DFT results

When Cs2MgZnTl2F8 (Amm2) is calculated with r2SCAN meta-GGA, the mh* (harmonic average over directions) is 1.442 m_e and the ΔH_mix relative to CsMgTlF4 (I4mm) and CsZnTlF4 (I4mm) is 0.796 meV/atom. When a sheet of BiTe2 (C2/m) (3 layers) is calculated with r2SCAN+rVV10, the mh* (harmonic average over directions) is 0.149 m_e. We ran HLE17 on CoRhTe2Br2 (Pm) and found that its mh* (harmonic average over directions) is 1.614 m_e. When MgZn2V2O8 (C2/m) is calculated with HISS, the mh* (harmonic average over directions) is 1.340 m_e, the Voigt–Reuss–Hill shear modulus is 60.73 GPa, the Young's modulus (Voigt–Reuss–Hill average) is 158.6 GPa, the maximum phonon frequency at Γ (simulation cell) is 936.7 1/cm, the ΔH_mix relative to Mg3V2O8 (R-3m) and Zn3V2O8 (R-3m) is -1.637 meV/atom and the νH is 0.306. When In6P5As (C2) is calculated with DFT (PBEsol), the mh* (harmonic average over directions) is 0.084 m_e, the Voigt–Reuss–Hill shear modulus is 31.31 GPa, the Young's modulus (Voigt–Reuss–Hill average) is 80.93 GPa, the νH is 0.292 and the Vickers hardness (empirical model) is 4.728 GPa. We ran r2SCAN meta-GGA on MgHgZnCdS4 (Pm) and found that its mh* (harmonic average over directions) is 0.467 m_e and its ΔH_mix relative to MgHgZn2S4 (R3m) and MgHgCd2S4 (R3m) is -1.552 meV/atom. When Cs2GeCl5Br (I4mm) is calculated with r2SCAN+SOC, the mh* (harmonic average over directions) is 1.741 m_e. When AgAuO3 (Cc) is calculated with mTASK, the mh* (harmonic average over directions) is 2.939 m_e. When YAlN2 (Pna21) is calculated with r2SCAN+D3(BJ), the mh* (harmonic average over directions) is 1.080 m_e. We ran r2SCAN+SOC on Na3Ba3As2Bi (P-62m) and found that its mh* (harmonic average over directions) is 0.277 m_e. We ran r2SCAN meta-GGA on Na2LaSbTe4 (P2/m) and found that its mh* (harmonic average over directions) is 0.352 m_e, its Voigt–Reuss–Hill shear modulus is 17.12 GPa, its Young's modulus (Voigt–Reuss–Hill average) is 43.03 GPa, its νH is 0.257, its speed of sound (longitudinal, polycrystalline) is 3.213 km s⁻¹ and its isotropic aggregate VS is 1.837 km s⁻¹. When Mo4S2Te3Se3 (Pm) is calculated with r2SCAN+rVV10+SOC, the mh* (harmonic average over directions) is 1.117 m_e and the ΔH_mix relative to Mo2STe3 (Pmn21) and Mo2SSe3 (Pmn21) is 17.82 meV/atom.